We ran B3LYP-D4/C-PCM with 12 explicit outer waters on [GeF4]2− in water (seesaw geometry, singlet state) and found that its mean bond length from Ge to F is 2.075 Å, its number of hydrogen bonds donated to the outer waters is 0.00 and its number of hydrogen bonds accepted from the outer waters is 7.
When the neutral complex [GeF(OH)3(H2O)] in water (singlet, trigonal-bipyramidal structure) is calculated with B3LYP-D4/C-PCM with 12 explicit outer waters, the mean bond length from Ge to F is 1.849 Å, the mean bond length from Ge to hydroxide is 1.790 Å, the mean bond length from Ge to water is 2.015 Å, the number of hydrogen bonds donated to the outer waters is 5 and the number of hydrogen bonds accepted from the outer waters is 5.